{"compound": "Ni4PdPt3", "space_group": "P4/mmm", "method": "r2SCAN meta-GGA", "spectral reflectance R(λ) at 450 nm [%]": 59, "spectral reflectance R(λ) at 550 nm [%]": 64, "spectral reflectance R(λ) at 633 nm [%]": 70, "spectral reflectance R(λ) at 650 nm [%]": 70}